DFT results

With HSE06 hybrid DFT, we obtain for a (1 0 0) slab of tetragonal RuSb₂Y (P4/nmm, no. 129) (13.0-Å-thick slab) a WF of 4.00 eV.
With GGA-PBEsol, we obtain for the (001) surface of Ca4IrPt (C2/c) (7.8 Å film) an electronic DOS in a window of about ±0.2 eV centered on the Fermi energy of 0.575 states/eV per atom.
With r2SCAN+SOC, we obtain for a neutral Pd vacancy (next to 12 Pd) in CaPd7 (Fm-3m) (32-atom cell) an electronic DOS in a window of about ±0.4 eV centered on the Fermi energy of 1.083 states/eV per atom.
Calculations on a (0 1 0) slab of orthorhombic Rh₅Si₃ (Pbam, no. 55) (15.2-Å-thick slab) with OFR2 (remark: doubtful: it includes the strain energy of another functional's geometry) yield a surface energy of 2.12 J m⁻².
With HSE06 hybrid DFT, we obtain for a substitutional Ni impurity at the Hf site in 1T-hafnium ditelluride (1 in every 9 substituted) (remark: doubtful: it includes the strain energy of another functional's geometry) a substitution energy of 3.34 eV.
With HSE06 hybrid DFT, we obtain for the (11-20) surface of InBiSe2 (R3m) (8.4 Å film) an average nearest-neighbor distance of 2.753 Å, a slab thickness d between the centres of the outermost atoms of 6.567 Å and a minimum interatomic distance of 2.661 Å.
Calculations on a neutral Mg interstitial in rhombohedral Hf₂Mg₃ (R3̄m, no. 166) (calculated in a cell of 35 atoms) with r2SCAN meta-GGA yield a maximum atomic displacement in the host lattice of 0.684 Å.
Calculations on tetragonal NiTl₆ (P4/mmm, no. 123) with GGA-PBEsol yield an electronic DOS in a window of about ±0.4 eV centered on the Fermi energy of 0.521 states/eV per atom.